First-principles data

When an O atom (bonded to 1 In and 2 Ga; 2.78 Å from the defect) at an O vacancy (charge 0; the missing O was bonded to 1 In, 2 Ga and 1 Zn; nearest metals Ga at 1.7 Å, Zn at 1.8 Å, In at 2.4 Å, Ga at 2.5 Å and Ga at 3.4 Å) in low-density a-InGaZnO$_{4}$ model with ρ = 5.53 g·cm⁻³ is calculated with LAK on r2SCAN geometries (remark: such values missed their lab check; a learned potential made the glass), the ¹⁷O quadrupole coupling constant (C_Q) is 5.38 MHz.